According to rev-vdW-DF2, the band of the Si-O stretch of OH bonded to Si (mixed with the bend of OH bonded to Si; motion of the slab's own bonds; the higher in wavenumber of 2 such; 6 modes per cell) at the reacting site before the step O-HfCl3* + Me2NNH2 → O-HfCl2(NHNMe2)* + HCl (earlier: HfCl4 binds at O-H and loses Cl as HCl) on (101) surface of α-cristobalite SiO2 with 4.9 Q³ silanols/nm² (1.6 nm² supercell) has a d_avg of the bonds involved in the stretching mode of 1.639 Å.
According to rev-vdW-DF2, the band of the symmetric C-H stretch of CH2 bonded to C and Zn (one mode per cell) at the reacting site before the step ZnEt* → Zn* + Et* (earlier: ZnEt2 dissociates at its bond to Et) on bare Ru(0001) (1.0 nm² cell) has a d_avg of the bonds involved in the stretching mode of 1.104 Å.
At the r2SCAN+rVV10 level, the band of the symmetric N-H stretch of NH2 bonded to Hf (the higher in wavenumber of 2 such; one mode per cell) at the reacting site after the step N-H* + N-Hf(NH2)3* → (N)2Hf(NH2)2* + NH3 (earlier: HfCl4 binds at N-H and loses Cl as HCl, then NH3 replaces the grafted group's Cl with NH2, releasing HCl (three times)) on NH2/NH-terminated β-Si3N4(0001) (6.0 NH2 nm⁻², 6.0 NH nm⁻²) (1.5 nm² supercell) (remark: the product may have lower forms) shows a d_avg of the bonds involved in the stretching mode of 1.012 Å and a longitudinal Cartesian force constant between the bonded atoms of 41.7 eV/Å².
According to r2SCAN+rVV10, the band of the Si-H stretch of SiH bonded to three Si (3 modes per cell) beside the reacting site before the step SiHCl3(g) → SiHCl2* + Cl* (at two bonded surface atoms (bare Si and bare Si)) on Si(110) covered with hydrogen except at the reacting site (1.3 nm² supercell) has a d_avg of the bonds involved in the stretching mode of 1.494 Å and a longitudinal Cartesian force constant between the bonded atoms of 15.8 eV/Å².